DFT results

Compound  Space group  Method  Result
Ag₂ScSn₃Se₆  C2/m  DFT-r2SCAN  volume 24.3 Å³ per atom
Ti₃V₅O₁₆  Cm  r2SCAN+U  gap slope with pressure -3.0 meV/GPa; calculated gap slope with log volume 0.41 eV; calculated least direct gap slope with log volume 0.49 eV; log moment slope with log volume 0.45; hydrostatic bulk modulus 139 GPa